Calculated properties

Ca₃GeS [Pm3̄m] by PET-OMAD-S (machine-learned potential) -> cell volume per atom 28.0 Å³ per atom